1. SnP2O6(110) [P2_1/c, No. 14], O-terminated, with O, P, 3 O, PO, SnO, PO and P beneath, from the bulk band edges: r2SCAN+rVV10 valence band maximum below the vacuum level 7.63 eV
2. gadolinium tungsten oxide (Gd2WO6) [P2_12_12_1, No. 19], (120) slab, terminated by 2 O, with O beneath, from the bulk band edges: HSE EA 2.83 eV
3. PdRhO2 [R-3m], (01-12) surface, ending in O over PdRh: r²SCAN surface formation energy 1.23 J/m2
4. copper manganese hafnium selenide (CuMnHfSe4) [Imma, No. 74], (011) slab, terminated by a half-occupied layer of Mn, with Cu beneath: r²SCAN work function 4.94 eV